Simulation summary

Task: estimate the PBE result for YAsSe2Te2 in P-6m2 (remark: doubtful).
Answer: density of states within about 0.2 eV of the Fermi level 0.624 states/eV per atom

Task: estimate the PBE+D3(BJ) result for SbInSeTe2 in R3m, #160 (lattice parameters set to SbGaSeTe2 values).
Answer: density of states within about 0.2 eV of the Fermi level 0.135 states/eV per atom